Compound; Symmetry; Method; Remark; Formation energy [eV/atom]
TiAs; P63/mmc; GGA-PBE; doubtful: it includes the strain energy of another functional's geometry; -0.83